Simulation summary

We ran r²SCAN on fluorine impurity at the CSL Σ3 (112)[1-10] symmetric tilt boundary in face-centred cubic rhodium (A = 0.71 nm² per solute) (remark: not checked against measurements) and found that its free-surface segregation energy from a substitutional site in bulk Rh (negative if bound) (solute at its most stable site on either fracture surface) is -4.26 eV.

When Cu at the coincidence interface of Rh(111) with Ti-terminated TiN(111) (one solute atom per 1.00 nm², matched at 16:13 surface cells, rotated by 13.9°, TiN strained by -0.4% and -0.4%) is calculated with r²SCAN (remark: not checked against measurements; an idealized interface, with no sites tried inside the TiN; the conductor would break within itself first), the free-surface segregation energy from a substitutional site in bulk Rh (negative if bound) (solute on the TiN fracture surface) is -0.04 eV.